Computed values

amorphous indium gallium zinc oxide with an atomic ratio of In:Ga:Zn = 4:2:3, In atom (neighbours O at 2.10, 2.27, 2.35 and 2.48 Å; nearest metal Zn at 3.13 Å; 1.5 Å from the defect) with the most spin in its sphere at an O vacancy (charge +1; the missing O was bonded to 1 In, 1 Ga and 1 Zn; nearest metals In at 1.5 Å, Zn at 2.1 Å, Zn at 2.8 Å, Ga at 3.2 Å and Ga at 3.4 Å) by LAK on r²SCAN geometries (remark: not checked against measurements; a learned potential made the glass; the isotropic part lacks core polarization; this form is never the stable one in HSE06) -> isotropic part of the ¹¹⁵In hyperfine tensor 5639 MHz, principal ¹¹⁵In hyperfine coupling constant of least magnitude 5564 MHz, principal ¹¹⁵In hyperfine coupling constant of intermediate magnitude 5566 MHz, largest-magnitude principal value of the ¹¹⁵In hyperfine tensor 5787 MHz